Within a mean-field microkinetic model on RPBE//rev-vdW-DF2 (worse than guessing on published processes), thermal ALD of platinum films on Pt(111) from PtF6, with Zn(C2H5)2 as the second reactant (doses: 10 Pa for 2 s then 100 Pa for 10 s, with 5 s purges) (remark: this model missed its lab check; saturation is unsure, as dense layers rebuild the surface; etching, with solid C favoured; that may be false, as this functional puts deposition too far uphill) is found to have a net Pt growth per cycle (300 °C) of -110 atoms/nm² and a net Pt growth per cycle (400 °C) of -12000 atoms/nm².